amorphous WO3 with 4.1 OH/nm² (model of the native oxide on W), reaction O-H* + HfCp2Cl2 → O-Hf(C5H5)2Cl* + HCl (HfCp2Cl2 = dichlorobis(cyclopentadienyl)hafnium), 1.46 nm² cell / r2SCAN+rVV10 (remark: a structure isn't fully relaxed; one patch of a glass that a learned potential made) / dTS(H–Cl) of the bond formed in the reaction: 1.51 Å / dTS(Hf–O) of the bond formed in the reaction: 2.15 Å / dTS(O–H) of the bond cleaved in the reaction: 1.28 Å / dTS(Hf–Cl) of the bond cleaved in the reaction: 3.67 Å / lower bound on the imaginary frequency of the transition state: 525 cm^-1 / ΔZPE‡ relative to the separated reactants: -0.13 eV
wurtzite Al0.75Sc0.25N with B on 8.33% of the cation sites, stress-free, one quasi-random Al32Sc12B4N48 cell / HSE (remark: the same calculation in r2SCAN+rVV10 missed its lab check) / ε∞ perpendicular to c: 4.66 / high-frequency dielectric constant parallel to the c axis: 4.85